Calculated properties

According to RPBE, an Ga3≡N• dangling bond near the Si3N4/polar GaN interfaces (1.0 Å into the GaN from interface 2, the N face, (000-1), of GaN against Si3N4, total charge 0, reaction: among the atoms of N• + H2, a step that breaks N-Si and forms N-H and Si-N) (remark: one path at one site in one model; a more direct path may be much lower; not checked against measurements) has an activation energy of the forward reaction of 0.97 eV.

At the DFT-HSE06 level, a C dangling bond (backed by three Si, a C adatom over a second-layer C) near the interface of nitrided SiO2 on the polar faces of 4H-SiC (0.5 Å into the amorphous SiO2 from interface 1, the Si face, (0001), of 4H-SiC against nitrided SiO2, total charge +1, reaction: C-H + H on an anion → bare C + H2) (remark: one path at one site in one model; the bonds that change differ from those named; an end point may not be fully relaxed; more than one step, with one saddle converged; the path dips below its start; the reactants have a lower arrangement; this method missed its lab check) shows an activation energy of the forward reaction of 1.22 eV.

According to DFT-r2SCAN, a regular O atom near the interface of HfO2/SiO2 on Si(001) (1.3 Å into the amorphous SiO2 from interface 1, the upper (001) face of Si against SiO2, total charge +1, reaction: H in a bond of the channel → H on the interface's O) (remark: one path at one site in one model; the reactants have a lower arrangement; not checked against measurements) has an activation energy of the forward reaction of 1.66 eV and a reaction energy of 0.32 eV.

At the DFT-HSE06 level, O vacancy near the amorphous SiO2/amorphous InGaZnO4 interface (model 2) (2.1 Å into the amorphous InGaZnO4 from interface 2, total charge +2, reaction: H in the O vacancy + H on a nearby anion → the vacancy + H2) (remark: one path at one site in one model; an end point may not be fully relaxed; not checked against measurements) shows an activation energy of the forward reaction of 1.10 eV, a barrier height for the reverse reaction of 0.07 eV and a reaction energy of 1.03 eV.

According to DFT-HSE06, a threefold-coordinated Si atom (O_3≡Si•) near the interface of SiO2 on Si(001) (model 2) (2.6 Å into the amorphous SiO2 from interface 1, total charge 0, reaction: Si• + H2 → Si-H + H) (remark: one path at one site in one model; the reactants have a lower arrangement; this method missed its lab check) has an activation energy of the forward reaction of 0.41 eV.

At the RPBE level, a regular Ge-Ge bond near the nitrided GeO2/Ge(001) interface (1.1 Å into the Ge from interface 2, total charge 0, reaction: Ge-Ge + H2 → Ge-H + H-Ge) (remark: one path at one site in one model; not checked against measurements) shows an activation energy of the forward reaction of 2.43 eV, a barrier height for the reverse reaction of 1.36 eV and a reaction energy of 1.08 eV.

According to DFT-HSE06, intact Zn–O bond near the amorphous HfO2/amorphous InGa3Zn2O8 interface (0.2 Å into the amorphous InGa3Zn2O8 from interface 2, total charge 0, reaction: Zn-O + H2 → Zn-H + H-O) (remark: one path at one site in one model; not checked against measurements) has an activation energy of the forward reaction of 0.12 eV, a barrier height for the reverse reaction of 0.83 eV and a reaction energy of -0.70 eV.

According to DFT-r2SCAN, a near-interfacial Si DB (back bonds to 2 O and 1 Si) in the SiO2/Si0.75Ge0.25(110) structure with Si0.75Ge0.25 constrained in-plane to the Si lattice (1.4 Å into the amorphous SiO2 from interface 1, total charge -1, reaction: Si-H + H in a bond of the channel → bare Si + H2) (remark: one path at one site in one model; the bonds that change differ from those named; the same calculation in HSE06 missed its lab check) has an activation energy of the forward reaction of 2.08 eV.

According to DFT-r2SCAN, O-vacancy defect near the interface of an amorphous HfO2 film on amorphous InGaZnO4 (0.5 Å into the amorphous InGaZnO4 from interface 2, total charge +1, reaction: H in the O vacancy → the vacancy + H on a nearby anion) (remark: one path at one site in one model; not checked against measurements) has an activation energy of the forward reaction of 1.51 eV.

At the RPBE level, a Si dangling bond (backed by three Si) near the interface of Al2O3 on Si(001) (0.5 Å into the Si from interface 2, the lower (001) face of Si against Al2O3, total charge 0, reaction: Si• + H2O → Si-OH + H) (remark: one path at one site in one model; the released atom ends up bonded, not free; the start was held apart, and is no minimum; the path dips below its start; not checked against measurements) shows an activation energy of the forward reaction of 0.82 eV.